According to DD-PBE0 on HSE06 geometries, Be(Al)–Ca(Al) in 2H-aluminum nitride (charge -1, spin 1/2, about C1 symmetry, nucleus: Al with 4 N at 1.86 to 1.90 Å, 1.9 Å from the atom with the most spin) (remark: the isotropic part lacks core polarization) has an isotropic component of the aluminum-27 hyperfine interaction of -27.3 MHz and a b(²⁷Al) = (A∥ − A_iso)/2 of 0.73 MHz.

At the PBEsol on HSE06 geometries level, Bi replacing Al in sapphire (Al2O3) (charge -1, spin 1/2, about C3 symmetry, nucleus: Al with 6 O at 1.91 to 1.93 Å, 3.12 Å from the atom with the most spin) (remark: the isotropic part lacks core polarization) shows an isotropic component of the aluminum-27 hyperfine interaction of -4.44 MHz and a b(²⁷Al) = (A∥ − A_iso)/2 of 0.52 MHz.